{"compound": "alpha-quartz SiO2", "space_group": "P3221", "system": "Sb on Si's site, charge 0, spin 1/2, about C1 symmetry", "method": "HSE06", "net unpaired spin on all oxygen atoms combined [electrons]": 0.61, "net unpaired spin on all antimony atoms combined [electrons]": 0.38, "net unpaired spin on all silicon atoms combined [electrons]": 0.01}